Computed values

Formula & Space group & System & Method & Remark & Result \\
\hline
OH* on Al/Co-terminated CoAl(110) precovered with 13.2 O*/nm² & - & simulation cell of 0.91 nm² in the surface plane & RPBE//rev-vdW-DF2 & the same calculation in rev-vdW-DF2 missed its lab check on clean surfaces; the surface itself rearranges; the layer rearranges into a higher form than its reference, and a lower one may exist; an adsorbed state may be short-lived; may include a further rebuilding of the surface & formation energy (against H2O(g) and H2(g)) -1.09 eV; change in adsorption energy from the clean surface (positive if weaker) -0.79 eV \\
As vacancy near the interface of Al$_2$O$_3$ on an As-terminated GaAs(001) surface & - & 3.6 Å into the GaAs from interface 1, the upper As-terminated (001) face of GaAs against Al2O3, at a site bonded to 4 Ga, Fermi level at the VBM of GaAs, against grey As & HSE & one site in one model; the defect moves or rebonds away from this site; not converged with the cell's size; not checked against measurements & formation energy (charge -2) 4.92 eV; formation energy (charge -3) 5.88 eV \\
CH3CC adsorbed on Al-terminated Ni2Al3(10-11) & - & - & rev-vdW-DF2 & this method missed its lab check & formation energy (against CH4(g) and H2(g)) 3.07 eV \\
Hf(HF)(NH)F adsorbed on the Hf/N termination of HfN(100) & - & - & rev-vdW-DF2 & this method missed its lab check; some starts fell apart, so it may be short-lived & formation energy (against Hf(s), HF(g), NH3(g) and H2(g)) -3.84 eV \\
Al(CH3CH(CH2)CH3)(N(CH3)2) adsorbed on Al-terminated D023-ZrAl3(110) & - & - & r2SCAN+rVV10//rev-vdW-DF2 & the same calculation in rev-vdW-DF2 missed its lab check & formation energy (against Al(s), CH4(g), NH3(g) and H2(g)) 2.76 eV \\
CH$_2$OH adsorbed on Ru(10$\bar{1}$5) precovered with 1.2 dmbd per nm² & - & 1.69 nm² cell, dmbd: 2,3-dimethylbutadiene & rev-vdW-DF2 & this method missed its lab check on clean surfaces & formation energy (against CH4(g), H2O(g) and H2(g)) 0.37 eV \\
single oxygen vacancy near the interface between (100)-oriented orthorhombic HfO$_2$ and the amorphous SiO$_2$ beneath it & - & 1.8 Å into the orthorhombic HfO2 from interface 1, at a site bonded to 3 Hf, Fermi level at the VBM of orthorhombic HfO2, against O2 molecules & HISS & one site in one model; not checked against measurements & formation energy (charge +1) 2.27 eV; formation energy (charge 0) 6.90 eV; formation energy (charge -1) 12.94 eV; formation energy (charge -2) 18.46 eV \\
fluorine interstitial (F_i) in low-density amorphous InGaZnO$_4$, density 5.24 g/cc & - & site where it relaxes to a fluoride ion in the -1 charge state, F coordinated to Zn (2.05 Å) and In (2.19 Å), Fermi level at the CBM, relative to ½F$_2$ & HISS & a learned potential made the glass; not checked against measurements; one site in one model & formation energy (charge -1) -3.68 eV \\
SiHCl$_2$ on Co/Si-terminated CoSi(100) with 3.4 preadsorbed CO per nm² & - & simulation cell of 1.17 nm² in the surface plane & r2SCAN+rVV10//rev-vdW-DF2 & the same calculation in rev-vdW-DF2 missed its lab check on clean surfaces; the slab's lower magnetic state isn't used & formation energy (against HCl(g), SiH4(g) and H2(g)) -3.40 eV; change in adsorption energy from the clean surface (positive if weaker) 0.01 eV \\
atomic O adsorbed on Ir(211) precovered with 1.6 (MeCp) per nm² & - & 1.82 nm² cell & optB88-vdW//rev-vdW-DF2 & the same calculation in rev-vdW-DF2 missed its lab check on clean surfaces & formation energy (against H2O(g) and H2(g)) -0.28 eV \\
V_Ga near the SiO$_2$/Al$_{0.25}$Ga$_{0.75}$N interface on the polar faces of Al$_{0.25}$Ga$_{0.75}$N & - & 5.8 Å into the Al0.25Ga0.75N from interface 1, the metal face, (0001), of Al0.25Ga0.75N against SiO2, at a site bonded to 4 N, Fermi level at the VBM of Al0.25Ga0.75N, against α-Ga & HSE & one site in one model; the defect moves or rebonds away from this site; an unsure charge correction; a hybrid's energy for a metal is a doubtful reference; not checked against measurements & formation energy (charge +3) 4.69 eV \\
Zn_i near the amorphous SiO$_2$/amorphous InGaZnO$_4$ interface, model 2 & - & 0.7 Å into the amorphous SiO2 from interface 1, bonded to 4 O at charge +2, bonded to 4 O at charge 0, Fermi level at the VBM of amorphous InGaZnO4, against hcp Zn & r²SCAN & one site in one model; includes a wider rearrangement of the stack; not checked against measurements & formation energy (charge 0) -0.27 eV \\
interstitial O near the interface of Al2O3 on cation-terminated In0.5Ga0.5As(001) & - & 6.0 Å into the In0.5Ga0.5As from interface 2, the lower cation-terminated (001) face of In0.5Ga0.5As against Al2O3, bonded to 1 As + 1 Ga + 1 In at charge +2, bonded to 2 Ga + 2 In at charge -2, Fermi level at the VBM of In0.5Ga0.5As, against O2 molecules & r²SCAN & one site in one model; not checked against measurements & formation energy (charge 0) -1.27 eV \\
CH$_3$CH$_2$O(ads) on Rh(111) with an initial acetylacetonate coverage of 1.9 per nm² & - & 1.57 nm² cell, acac: acetylacetonate & r2SCAN+rVV10//rev-vdW-DF2 & the same calculation in rev-vdW-DF2 missed its lab check on clean surfaces; the slab's lower magnetic state isn't used & formation energy (against CH4(g), H2O(g) and H2(g)) 1.30 eV \\
S_O defect near the amorphous HfO$_2$/1L MoS$_2$ interface & - & 5.5 Å into the amorphous HfO2 from interface 2, at a site bonded to 3 Hf, Fermi level at the VBM of monolayer MoS2, against orthorhombic S8 and O2 molecules & r2SCAN+rVV10 & one site in one model; not checked against measurements & formation energy (charge +3) 1.36 eV; formation energy (charge +1) 3.75 eV; formation energy (charge 0) 4.71 eV \\
V_O near the a-Al$_2$O$_3$/1L-MoS$_2$ interface & - & 5.2 Å from interface 1 on the amorphous Al$_2$O$_3$ side, site bound to 3 Al, Fermi energy at the valence band edge of the MoS$_2$ monolayer, chemical potential from molecular O$_2$ & HSE06+D3(BJ) & one site in one model; not checked against measurements & formation energy (charge 0) 6.35 eV \\
AlH(CH$_3$)* on Al/Ir-terminated IrAl(110) precovered with 7.8 Cl*/nm² & - & simulation cell of 1.02 nm² in the surface plane & optB88-vdW//rev-vdW-DF2 & the same calculation in rev-vdW-DF2 missed its lab check on clean surfaces; the layer rearranges into a higher form than its reference, and a lower one may exist & formation energy (against Al(s) and CH4(g)) -1.64 eV \\
adsorbed CH$_3$CH(CH$_3$)NC(CH$_2$)NCH(CH$_3$)CH$_3$ on the Al/Cu-terminated (001) facet of the η2 phase of CuAl (lattice parameters a > c > b) & - & - & optB88-vdW//rev-vdW-DF2 & the same calculation in rev-vdW-DF2 missed its lab check & formation energy (against CH4(g), NH3(g) and H2(g)) 4.80 eV \\
atomically adsorbed hydrogen on Ta-covered Al$_3$Ta(110) (Al-terminated, initial Ta coverage 17.9 per nm²) & - & simulation cell of 1.4 nm² in the surface plane & RPBE//rev-vdW-DF2 & the same calculation in rev-vdW-DF2 missed its lab check on clean surfaces & formation energy (against H2(g)) -1.06 eV; change in adsorption energy from the clean surface (positive if weaker) -1.20 eV \\
additional H atom adsorbed on the Al-terminated (110) surface of Al$_3$Ti carrying 17.1 preadsorbed H per nm² & - & simulation cell of 1.4 nm² in the surface plane & RPBE//rev-vdW-DF2 & the same calculation in rev-vdW-DF2 missed its lab check on clean surfaces; the search may have missed a lower arrangement of the layer & formation energy (against H2(g)) 0.05 eV; change in adsorption energy from the clean surface (positive if weaker) 0.04 eV \\
nickel disilicide & Fm$\bar{3}$m, No. 225 & neutral Ni vacancy & RPBE on r2SCAN geometries & not checked against measurements & formation energy (against bulk Ni) 2.22 eV \\
SiH on the (111) surface of platinum & - & - & optB88-vdW//rev-vdW-DF2 & the same calculation in rev-vdW-DF2 missed its lab check & formation energy (against SiH4(g) and H2(g)) -2.17 eV \\
C on Si's site near the interface of nitrided SiO2 on the polar faces of 4H-SiC & - & 1.9 Å into the amorphous SiO2 from interface 2, the C face, (000-1), of 4H-SiC against nitrided SiO2, at a site bonded to 4 O, Fermi level at the VBM of 4H-SiC, against graphite and Si & r²SCAN & one site in one model; includes a wider rearrangement of the stack; its rebonding leaves an atom further out short of a bond; involves a charge that breaks a bond of the interface's own; not converged with the cell's size; not checked against measurements & formation energy (charge -1) 7.77 eV; formation energy (charge -2) 9.59 eV \\
interstitial H near the interface of HfO2 on Ge(001) & - & 0.2 Å into the Ge from interface 1, the upper (001) face of Ge against HfO2, bonded to 1 O at charge +1, bonded to 1 O at charge -1, Fermi level at the VBM of Ge, against H2 molecules & HSE & one site in one model; its rebonding leaves an atom further out short of a bond; not checked against measurements & formation energy (charge 0) 1.16 eV \\